As4Te3S3 (space group Cm)
functional: rev-vdW-DF2
mixing enthalpy with respect to C2/m As₂Te₃ and C2/m As₂S₃: 18.56 meV atom⁻¹

As₂Te₂S (space group C2/m)
functional: r2SCAN+D4
remark: doubtful: it includes the strain energy of another functional's geometry
mixing enthalpy with respect to C2/m As₂Te₃ and C2/m As₂S₃: 53.05 meV atom⁻¹